Computed values

crystal, symmetry, case, method, remark, result
Ni3Co3Fe2, "Pmmm, no. 47", "+4.5% biaxial strain in (001), no Poisson relaxation", SevenNet-0 (machine-learned potential), -, ΔE vs. the undeformed cell 47.92 meV per atom; average in-plane stress (σxx + σyy)/2 (tensile > 0) 14.48 GPa
fcc Ni, -, biaxially strained by -0.75% in the (001) plane, SevenNet-0 (machine-learned potential), -, ΔE vs. the undeformed cell 0.923 meV per atom; average in-plane stress (σxx + σyy)/2 (tensile > 0) -1.865 GPa
ZrPbO3, "Amm2, no. 38", "ε_[010] = -1.5%, uniaxial", DFT (PBEsol), -, ΔE vs. the undeformed cell 1.920 meV per atom; uniaxial stress (tension positive) -2.703 GPa
SnSi4Ge5, R3m, -1% biaxial strain in the (0001) plane, DFT (PBE), -, ΔE vs. the undeformed cell 2.385 meV per atom; average in-plane stress (σxx + σyy)/2 (tensile > 0) -1.505 GPa
ordered In0.5Al0.5P, "P3m1, no. 156", biaxially strained by -2% in the (11-20) plane, PET-MAD-S 1.6 (machine-learned potential), -, ΔE vs. the undeformed cell 8.027 meV per atom; average in-plane stress (σxx + σyy)/2 (tensile > 0) -2.848 GPa
B2 RuTi, -, biaxially strained by +1.2% in the (111) plane, MACE-MPA-0 (machine-learned potential), -, ΔE vs. the undeformed cell 4.240 meV per atom; average in-plane stress (σxx + σyy)/2 (tensile > 0) 3.820 GPa
W3MoO12, P4, -1% uniaxial strain along [001], SevenNet-0 (machine-learned potential), -, ΔE vs. the undeformed cell 0.873 meV per atom; uniaxial stress (tension positive) -1.996 GPa
PbSn2Si, "Pmm2, no. 25", biaxially strained by +1.5% in the (001) plane, DFT (PBE), -, ΔE vs. the undeformed cell 2.690 meV per atom; average in-plane stress (σxx + σyy)/2 (tensile > 0) 0.832 GPa
Hf2SnBaO6, "Pmm2, no. 25", biaxially strained by +0.8% in the (001) plane, MACE-MPA-0 (machine-learned potential), -, ΔE vs. the undeformed cell 1.626 meV per atom; average in-plane stress (σxx + σyy)/2 (tensile > 0) 2.179 GPa
Nb5C2N3, "R-3m, no. 166", biaxially strained by +3% in the (10-10) plane, PET-OMAD-S (machine-learned potential), -, ΔE vs. the undeformed cell 25.49 meV per atom; average in-plane stress (σxx + σyy)/2 (tensile > 0) 12.47 GPa
ZrI4, "P2/c, no. 13", "ε_[100] = -2.4%, uniaxial", DFT (LDA), -, ΔE vs. the undeformed cell 1.146 meV per atom; uniaxial stress (tension positive) -0.395 GPa
zinc-blende CoN, -, "ε_[111] = -2.4%, uniaxial", PET-OMAD-S (machine-learned potential), -, ΔE vs. the undeformed cell 1.927 meV per atom; uniaxial stress (tension positive) -2.901 GPa
L10 ZnPt, -, "+1% biaxial strain in (001), no Poisson relaxation", SevenNet-l3i5 (machine-learned potential), -, ΔE vs. the undeformed cell 3.594 meV per atom; average in-plane stress (σxx + σyy)/2 (tensile > 0) 3.814 GPa
SnGe2SeTe2, "P3m1, no. 156", biaxially strained by +1.5% in the (0001) plane, PET-OMAD-S (machine-learned potential), -, ΔE vs. the undeformed cell 2.350 meV per atom; average in-plane stress (σxx + σyy)/2 (tensile > 0) 0.967 GPa
Ag5FCl4, "I4/mmm, no. 139", biaxially strained by +1% in the (100) plane, GFN1-xTB (tight binding), -, ΔE vs. the undeformed cell 0.929 meV per atom; average in-plane stress (σxx + σyy)/2 (tensile > 0) 0.671 GPa
antifluorite Na2Se, "Fm-3m, no. 225", biaxially strained by -1% in the (110) plane, DFT (PBEsol), -, ΔE vs. the undeformed cell 1.348 meV per atom; average in-plane stress (σxx + σyy)/2 (tensile > 0) -0.537 GPa
1T-SnSe2, P-3m1, +1.5% biaxial strain in the (0001) plane, rev-vdW-DF2, -, ΔE vs. the undeformed cell 3.429 meV per atom; average in-plane stress (σxx + σyy)/2 (tensile > 0) 1.214 GPa
ordered Mg0.5Zn0.5O, "R-3m, no. 166", "ε_[1-100] = -2.4%, uniaxial", PET-OMat-S (machine-learned potential), -, ΔE vs. the undeformed cell 4.103 meV per atom; uniaxial stress (tension positive) -5.583 GPa
Mo3Nb2TiN6, "P3m1, no. 156", shear strain of +4.5% between the [11-20] and [1-100] directions, PET-OMat-S (machine-learned potential), -, ΔE vs. the undeformed cell 9.709 meV per atom; τ 6.755 GPa
V2TiWO8, "Pm, no. 6", shear strain of +5.4% between the [010] and [001] directions, SevenNet-0 (machine-learned potential), -, ΔE vs. the undeformed cell 4.422 meV per atom; τ 2.536 GPa
La2YAl3O9, Cmmm, +0.8% biaxial strain in the (001) plane, SevenNet-0 (machine-learned potential), -, ΔE vs. the undeformed cell 1.476 meV per atom; average in-plane stress (σxx + σyy)/2 (tensile > 0) 2.700 GPa
Co5Pd2, C2/m, +1.5% biaxial strain in the (100) plane, DFT (PBEsol), doubtful, ΔE vs. the undeformed cell 6.006 meV per atom
LiCuZr4Sb6, I-42m, "-3% uniaxial strain along [110], other dimensions held", vdW-DF-cx, doubtful, ΔE vs. the undeformed cell 8.040 meV per atom
C, -, "2D slab, +2.4% in-plane uniaxial strain perpendicular to the shortest lattice vector", SCC-DFTB+LJ (tight binding), -, ΔE vs. the undeformed cell 18.07 meV per atom; 2D uniaxial stress σ (positive in tension) 8.997 N/m